compound	space group	case	theory	average volume per atom [Å3/atom]
orthorhombic cobalt monosilicide	Pnma	-	r²SCAN	11.5
monoclinic As$_2$PoTe$_2$	P2$_1$/c	-	r²SCAN+rVV10	31.4
hexagonal niobium vanadium nitride NbVN$_2$	P$\bar{6}$m2	-	r²SCAN	9.7
KMoReO6	P4/mmm	no spin	r²SCAN	12.6
monoclinic Sr$_2$(CN$_2$)Br$_2$	C2/m	-	r²SCAN	23.1
orthorhombic Cs$_3$AuSn$_4$ intermetallic	Pmmn	-	r²SCAN	43.9
hexagonal tungsten rhenium boride WReB$_8$	P$\bar{6}$m2	-	r²SCAN	8.1
CdMn2O4	I41/amd	-	r²SCAN	11.9